Calculated properties

- SrTiSn3 (P63/mmc, #194): DFT-r2SCAN magnetic moment 0.0 μB/atom
- Ag3ZnCl6 (Cmc21, #36): DFT-r2SCAN magnetic moment 0.0 μB/atom
- Fe2PtAl3 (P4/mmm, #123): DFT-r2SCAN magnetic moment 0.0 μB/atom
- Cu2FeTi3(PO4)6 (P1, #1): r2SCAN+U magnetic moment 0.1 μB/atom
- TaMn2Fe5 (I4/mmm, #139): DFT-r2SCAN magnetic moment 0.0 μB/atom
- Ti5V(PO4)6 (P1, #1): r2SCAN+U magnetic moment 0.0 μB/atom
- Li2Tl2US4 (C2/m): DFT-r2SCAN magnetic moment 0.2 μB/atom
- La4CoInSn (Cmcm, #63): DFT-r2SCAN magnetic moment 0.0 μB/atom